| crystal | space group | theory | formation energy from the elements [eV/atom] |
|---|---|---|---|
| Ca2 Ge3 | C2/m | r2SCAN meta-GGA | -0.34 |
| Au2 Cl1 Cs1 H1 Rb3 | Pm | DFT (PBEsol) | -0.56 |